L12 NbRu3 (Pm-3m), Pd substituting for Nb, 1 in 8
functional: hybrid DFT (HSE06)
density of states within about 0.4 eV of the Fermi energy: 0.819 states/eV per atom

Ni3Ru3CuMo (No. 25)
functional: r²SCAN+rVV10
density of states within about 0.4 eV of the Fermi energy: 0.965 states/eV per atom
formation energy referenced to the Pmm2 phases of MoRu4Ni3 and MoCu4Ni3: -17.51 meV atom⁻¹